Calculated properties

Formula	Symmetry	System	Theory	Result
IrGe	Pnma	(011)-oriented surface	the study of adsorption in HSE06 (starting from r2SCAN's structures)	adsorption energy of H by HSE06 -0.62 eV; adsorption energy of CO by HSE06 -1.58 eV; adsorption energy of H less that of CO by HSE06 0.96 eV
V2TaTiO9I	P4/n	(001)-oriented surface, slab: large	the study of adsorption in HSE06 (starting from r2SCAN+rVV10's structures)	adsorption energy of H by HSE06 -0.54 eV